First-principles data

vdW-DF-C09 predicts that LaO6ScTi2 (space group Cm, #8) has a density of states N(E) averaged over approximately EF ± 0.2 eV of 0.367 states/eV per atom. TPSS predicts that PtRu3 (space group P-6m2, #187) has a density of states N(E) averaged over approximately EF ± 0.2 eV of 1.045 states/eV per atom.